Calculated properties

According to r2SCAN, Sr2HfPbO6 (Fm-3m) has a mass density of 7.549 g/cm^3, a mean nearest-neighbour (NN) spacing of 2.230 Å, a lattice parameter a of 8.330 Å and a mean distance d_avg of the 6 nearest atoms from the Hf site of 2.040 Å.
According to PBE, ScTaFeCo (P4mm) has a mass density of 9.488 g/cm^3, a mean nearest-neighbour (NN) spacing of 2.641 Å, a lattice parameter a of 3.073 Å, a lattice constant c of 6.315 Å and a mean distance d_avg of the 14 nearest atoms from the Fe site of 2.860 Å.
According to r2SCAN, TaSi3C4 (P3m1) has a mass density of 5.752 g/cm^3, a mean nearest-neighbour (NN) spacing of 1.925 Å, a lattice parameter a of 3.146 Å, a lattice constant c of 21.11 Å and a mean distance d_avg of the 4 nearest atoms from the Ta site of 2.059 Å.
According to PBEsol, Zn2In3AlO8 (R-3m) has a mass density of 6.310 g/cm^3, a mean nearest-neighbour (NN) spacing of 2.005 Å, a lattice parameter a of 6.191 Å, a lattice constant c of 14.99 Å and a mean distance d_avg of the 6 nearest atoms from the In site of 2.157 Å.
At the PBEsol level, Fe5Cu4Pt (P4/mmm) shows a mass density of 10.23 g/cm^3, a mean nearest-neighbour (NN) spacing of 2.533 Å, a lattice parameter a of 2.564 Å, a lattice constant c of 17.98 Å and an avg. 1NN shell distance (Cu site) of 2.583 Å.
According to PBEsol, gamma-CuBr (+3% biaxial strain in the (001) plane) has a mass density of 5.401 g/cm^3, a mean nearest-neighbour (NN) spacing of 2.432 Å, a shortest Br nearest-neighbour distance of 2.432 Å, a longest center-to-vertex distance in the Br coordination polyhedron of 2.432 Å and an out-of-plane strain normal to (001) of -4.753 %. Experimentally, unstrained CuBr (γ, F-43m) has a density of 5.132 g/cm³ (289 K, pycnometry).
At the r2SCAN level, Pb2ZrRuO6 (Fm-3m) shows a mass density of 8.796 g/cm^3, a mean nearest-neighbour (NN) spacing of 2.160 Å, a lattice parameter a of 8.096 Å and a mean distance d_avg of the 6 nearest atoms from the Ru site of 1.972 Å.
According to PBE+D3(BJ), ordered NbSnS1.5Se2.5 (P3m1) has a mass density of 5.857 g/cm^3, a mean nearest-neighbour (NN) spacing of 2.609 Å, a lattice parameter a of 3.533 Å, a lattice constant c of 23.97 Å and a mean distance d_avg of the 6 nearest atoms from the Sn site of 2.661 Å.